1. MnNi5Pt4 (P4/m, #83): PBEsol enthalpy of formation -0.12 eV atom⁻¹